crystal; case; functional; remark; differential adsorption reaction energy per molecule, 4 → 4.7 molecules/nm² (negative = exothermic) [eV]
clean Cu(111); inhibitor layer of benzenethiol (bound by PhSH → C6H5S* + ½ H2), 1.48 nm² cell; r2SCAN+rVV10; this method missed its lab check on layers' densities and losses; -1.20